DFT results

monoclinic Si7C6Ge [#8], aluminum dopant on a silicon site (Al_Si) (site 2 of 7), with 14.3% aluminum
functional: optB88-vdW
remark: doubtful
near-Fermi-level density of states (DOS, window half-width ≈ 0.4 eV): 0.106 states/eV per atom

trigonal LiAg [#156]
functional: BLYP
near-Fermi-level density of states (DOS, window half-width ≈ 0.4 eV): 0.325 states/eV per atom

tetragonal Sr2RuSnO6 [#87], gallium dopant on a tin site (Ga_Sn), 1 out of 4
functional: PBEsol
near-Fermi-level density of states (DOS, window half-width ≈ 0.4 eV): 0.328 states/eV per atom
DOS spin polarization near E_F: -76.89 %
cell spin magnetic moment: 9 μB
largest local spin magnetic moment μ_spin: 1.161 μB

trigonal TiMoSSe3 [#156], neutral titanium vacancy (V_Ti) (next to 6 Se), supercell size: 36 atoms
functional: GFN1-xTB (tight binding)
remark: doubtful: it relaxed to a cell whose proportions differ from the given one's by over 8%
near-Fermi-level density of states (DOS, window half-width ≈ 0.4 eV): 0.445 states/eV per atom